harmonic transition-state theory on optB88-vdW//rev-vdW-DF2 run on AlH2Br_ads → AlH2_ads + Br_ads on aluminum-terminated Al3Ta(110) (remark: the same calculation in rev-vdW-DF2 missed its lab check on barriers) finished: log10 k_fwd (s⁻¹) at 200 °C = 7.2, log10 k_fwd (s⁻¹) at 300 °C = 8.2, log10 k_fwd (s⁻¹) at 400 °C = 8.9, log10(k_rev/s⁻¹) at 300 °C, per site at unit coverages = 11.5, log10 γ at 300 °C, γ = reaction probability per gas-surface collision = 0.0
harmonic transition-state theory on r2SCAN+rVV10//rev-vdW-DF2 run on the reaction CH3NC(CH2)O* + O* → CH3NC(CH)O* + OH* on Ru(10-11) (remark: the same calculation in rev-vdW-DF2 missed its lab check on barriers) finished: log10 of the forward rate constant in site⁻¹ s⁻¹ at 200 °C and unit coverages = -1.3, log10 of the forward rate constant in site⁻¹ s⁻¹ at 300 °C and unit coverages = 1.2, log10 of the forward rate constant in site⁻¹ s⁻¹ at 400 °C and unit coverages = 3.1, log10(k_rev/s⁻¹) at 300 °C, per site at unit coverages = 4.5
harmonic transition-state theory on RPBE//rev-vdW-DF2 run on AlF2* → AlF* + F* on Mo(321) finished: log10 k_fwd (s⁻¹) at 200 °C = 11.2, log10 k_fwd (s⁻¹) at 300 °C = 11.4, log10 k_fwd (s⁻¹) at 400 °C = 11.6, log10(k_rev/s⁻¹) at 300 °C, per site at unit coverages = 8.2
harmonic transition-state theory on RPBE//rev-vdW-DF2 run on SiBrCl3_ads → SiCl3_ads + Br_ads on silicon-terminated Mo3Si(110) (remark: an adsorbed state has a lower form, perhaps behind a barrier; DFT didn't follow the whole path; the reactant is unbound in this method, so this means little) finished: log10 k_fwd (s⁻¹) at 200 °C = 7.8, log10 k_fwd (s⁻¹) at 300 °C = 8.6, log10 k_fwd (s⁻¹) at 400 °C = 9.1
harmonic transition-state theory on rev-vdW-DF2 run on SiClF2_ads → SiClF_ads + F_ads on silicon-terminated CoSi2(111) (remark: this method missed its lab check on barriers) finished: log10 k_fwd (s⁻¹) at 200 °C = 6.4, log10 k_fwd (s⁻¹) at 300 °C = 7.5, log10 k_fwd (s⁻¹) at 400 °C = 8.3, log10(k_rev/s⁻¹) at 300 °C, per site at unit coverages = 11.1
harmonic transition-state theory on r2SCAN+rVV10//rev-vdW-DF2 run on CH2C(O)CHNCH + O → CH2C(O)CHNC + OH reaction with all species adsorbed on Cu(111) (remark: the same calculation in rev-vdW-DF2 missed its lab check on barriers) finished: log10 of the forward rate constant in site⁻¹ s⁻¹ at 200 °C and unit coverages = 9.8, log10 of the forward rate constant in site⁻¹ s⁻¹ at 300 °C and unit coverages = 10.4, log10 of the forward rate constant in site⁻¹ s⁻¹ at 400 °C and unit coverages = 10.8, log10(k_rev/s⁻¹) at 300 °C, per site at unit coverages = 4.8
harmonic transition-state theory on RPBE//rev-vdW-DF2 run on CH4* → CH3* + H* on Ir(111) precovered with 5.8 I/nm², 1.03 nm² cell (remark: the reactant is unbound in this method, so this means little) finished: log10 k_fwd (s⁻¹) at 200 °C = -2.3, log10 k_fwd (s⁻¹) at 300 °C = -0.1, log10 k_fwd (s⁻¹) at 400 °C = 1.5
harmonic transition-state theory on r2SCAN+rVV10//rev-vdW-DF2 run on the reaction SiCl3F* → SiCl2F* + Cl* on Si-terminated MnP-type RhSi(011) (axes b < a < c) (remark: the same calculation in rev-vdW-DF2 missed its lab check on barriers; further bonds break past the saddle) finished: log10 k_fwd (s⁻¹) at 200 °C = 3.2, log10 k_fwd (s⁻¹) at 300 °C = 4.7, log10 k_fwd (s⁻¹) at 400 °C = 5.9, log10(k_rev/s⁻¹) at 300 °C, per site at unit coverages = -7.2, log10 γ at 300 °C, γ = reaction probability per gas-surface collision = -7.4
harmonic transition-state theory on optB88-vdW//rev-vdW-DF2 run on reaction Mo(CO)* → Mo* + CO* on Si-terminated Mo5Si3(110) (remark: the same calculation in rev-vdW-DF2 missed its lab check on barriers) finished: log10 k_fwd (s⁻¹) at 200 °C = -0.6, log10 k_fwd (s⁻¹) at 300 °C = 1.8, log10 k_fwd (s⁻¹) at 400 °C = 3.6, log10(k_rev/s⁻¹) at 300 °C, per site at unit coverages = 7.6
harmonic transition-state theory on r2SCAN+rVV10//rev-vdW-DF2 run on Al(C2H5)3 + NiCl2 → Al(C2H5)3Cl + NiCl reaction with all species adsorbed on Al/Ni-terminated NiAl(110) (remark: the same calculation in rev-vdW-DF2 missed its lab check on barriers; the saddle is only one stage's, and another may be higher; DFT didn't follow the whole path) finished: log10 of the forward rate constant in site⁻¹ s⁻¹ at 200 °C and unit coverages = 3.2, log10 of the forward rate constant in site⁻¹ s⁻¹ at 300 °C and unit coverages = 5.1, log10 of the forward rate constant in site⁻¹ s⁻¹ at 400 °C and unit coverages = 6.5, log10(k_rev/s⁻¹) at 300 °C, per site at unit coverages = 9.0
harmonic transition-state theory on rev-vdW-DF2 run on reaction Al(iPr-amd)(C2H5)* → Al(C2H5)* + iPr-amd* on Al-terminated θ-CuAl2(001), iPr-amd: N,N'-diisopropylacetamidinate (remark: this method missed its lab check on barriers; DFT didn't follow the whole path) finished: log10 k_fwd (s⁻¹) at 200 °C = 2.3, log10 k_fwd (s⁻¹) at 300 °C = 4.4, log10 k_fwd (s⁻¹) at 400 °C = 5.8, log10(k_rev/s⁻¹) at 300 °C, per site at unit coverages = 3.8
harmonic transition-state theory on r2SCAN+rVV10//rev-vdW-DF2 run on reaction CCC* → C2* + C* on Si-terminated TiSi(210) (axes b < c < a) (remark: the same calculation in rev-vdW-DF2 missed its lab check on barriers; the surface itself rearranges) finished: log10 k_fwd (s⁻¹) at 200 °C = -9.3, log10 k_fwd (s⁻¹) at 300 °C = -5.4, log10 k_fwd (s⁻¹) at 400 °C = -2.6, log10(k_rev/s⁻¹) at 300 °C, per site at unit coverages = 1.9
harmonic transition-state theory on rev-vdW-DF2 run on the reaction CHNH2* → NH2* + CH* on Ni/Si-terminated NiSi(010) (axes b < a < c) (remark: this method missed its lab check on barriers) finished: log10 k_fwd (s⁻¹) at 200 °C = 4.3, log10 k_fwd (s⁻¹) at 300 °C = 6.0, log10 k_fwd (s⁻¹) at 400 °C = 7.1, log10(k_rev/s⁻¹) at 300 °C, per site at unit coverages = 0.4
harmonic transition-state theory on optB88-vdW//rev-vdW-DF2 run on AlH(CH3)Br_ads → Al(CH3)Br_ads + H_ads on aluminum-terminated Al3Ti(110) (remark: the same calculation in rev-vdW-DF2 missed its lab check on barriers) finished: log10 k_fwd (s⁻¹) at 200 °C = 11.2, log10 k_fwd (s⁻¹) at 300 °C = 11.6, log10 k_fwd (s⁻¹) at 400 °C = 11.8, log10(k_rev/s⁻¹) at 300 °C, per site at unit coverages = 11.7, log10 γ at 300 °C, γ = reaction probability per gas-surface collision = 0.0
harmonic transition-state theory on r2SCAN+rVV10//rev-vdW-DF2 run on reaction Mo((CH3)3CN)2(NH3)* → Mo((CH3)3CN)(NH3)* + (CH3)3CN* on Mo/N-terminated β-Mo2N(001) (remark: the same calculation in rev-vdW-DF2 missed its lab check on barriers; the program warned about an electronic state) finished: log10 k_fwd (s⁻¹) at 200 °C = -2.7, log10 k_fwd (s⁻¹) at 300 °C = -0.1, log10 k_fwd (s⁻¹) at 400 °C = 1.8, log10(k_rev/s⁻¹) at 300 °C, per site at unit coverages = 5.2
harmonic transition-state theory on optB88-vdW//rev-vdW-DF2 run on the reaction PF* → F* + P* on Rh(211) (remark: the same calculation in rev-vdW-DF2 missed its lab check on barriers) finished: log10 k_fwd (s⁻¹) at 200 °C = 4.0, log10 k_fwd (s⁻¹) at 300 °C = 5.5, log10 k_fwd (s⁻¹) at 400 °C = 6.7, log10(k_rev/s⁻¹) at 300 °C, per site at unit coverages = 4.7
harmonic transition-state theory on r2SCAN+rVV10//rev-vdW-DF2 run on the reaction CH3O* → CH3* + O* on Si-terminated C54-TiSi2(111) (remark: the same calculation in rev-vdW-DF2 missed its lab check on barriers) finished: log10 k_fwd (s⁻¹) at 200 °C = -1.1, log10 k_fwd (s⁻¹) at 300 °C = 1.5, log10 k_fwd (s⁻¹) at 400 °C = 3.3
harmonic transition-state theory on optB88-vdW//rev-vdW-DF2 run on Langmuir–Hinshelwood step acac(a) + CH3OH(a) → Hacac(a) + CH3O(a) over Pt(111), Hacac: acetylacetone (enol), acac: acetylacetonate (remark: the same calculation in rev-vdW-DF2 missed its lab check on barriers) finished: log10 of the forward rate constant in site⁻¹ s⁻¹ at 200 °C and unit coverages = 9.2, log10 of the forward rate constant in site⁻¹ s⁻¹ at 300 °C and unit coverages = 9.7, log10 of the forward rate constant in site⁻¹ s⁻¹ at 400 °C and unit coverages = 10.0, log10(k_rev/s⁻¹) at 300 °C, per site at unit coverages = 13.1
harmonic transition-state theory on RPBE//rev-vdW-DF2 run on the reaction ZrCp2* + H* → Zr(Cp)* + CpH* on Si-terminated ZrSi2(021) (axes c < a < b) (remark: the path may rise further; only an estimate, as no saddle converged) finished: log10 of the forward rate constant in site⁻¹ s⁻¹ at 200 °C and unit coverages = -5.2, log10 of the forward rate constant in site⁻¹ s⁻¹ at 300 °C and unit coverages = -1.8, log10 of the forward rate constant in site⁻¹ s⁻¹ at 400 °C and unit coverages = 0.6, log10(k_rev/s⁻¹) at 300 °C, per site at unit coverages = -1.4
harmonic transition-state theory on r2SCAN+rVV10//rev-vdW-DF2 run on Ir(C2H5)(CO)3* → Ir(CO)3* + C2H5* on Al/Ir-terminated IrAl(110) (remark: the same calculation in rev-vdW-DF2 missed its lab check on barriers) finished: log10 k_fwd (s⁻¹) at 200 °C = 0.7, log10 k_fwd (s⁻¹) at 300 °C = 2.7, log10 k_fwd (s⁻¹) at 400 °C = 4.1, log10(k_rev/s⁻¹) at 300 °C, per site at unit coverages = 1.4
harmonic transition-state theory on r2SCAN+rVV10//rev-vdW-DF2 run on the reaction SiHI3* → SiI3* + H* on Si-terminated tetragonal WSi2(112) (remark: the same calculation in rev-vdW-DF2 missed its lab check on barriers; a pose with a barely broken bond is lower; further bonds break past the saddle) finished: log10 k_fwd (s⁻¹) at 200 °C = 11.5, log10 k_fwd (s⁻¹) at 300 °C = 11.8, log10 k_fwd (s⁻¹) at 400 °C = 12.0
harmonic transition-state theory on rev-vdW-DF2 run on Br loss from CH3Br* to give CH3* and Br* on the N-terminated (10-11) facet of epsilon-TaN (remark: this method missed its lab check on barriers) finished: log10 k_fwd (s⁻¹) at 200 °C = 11.8, log10 k_fwd (s⁻¹) at 300 °C = 12.2, log10 k_fwd (s⁻¹) at 400 °C = 12.5, log10(k_rev/s⁻¹) at 300 °C, per site at unit coverages = -9.1, log10 γ at 300 °C, γ = reaction probability per gas-surface collision = 0.0